Computed values

[HSE] GaSn7Si6Ge10 in P1, middle pair (remark: doubtful): density of states within about 0.4 eV of the Fermi energy = 0.096 states/eV per atom
[GGA-PBEsol] IrRh3V6 in Amm2: density of states within about 0.4 eV of the Fermi energy = 1.024 states/eV per atom, energy relative to the composition-weighted average of V3Rh2 and V3Ir2 in their I4/mmm forms = -2.457 meV per atom
[r²SCAN] C2GeInSc4 in P-6m2, neutral Sc antisite on the Ge site (ScGe), 32 atoms per supercell: density of states within about 0.4 eV of the Fermi energy = 0.470 states/eV per atom
[GGA-PBEsol] Ca3PtZn8 in R-3m, In on the Zn site (InZn) (6-fold site), sublattice concentration 1/32: density of states within about 0.4 eV of the Fermi energy = 0.413 states/eV per atom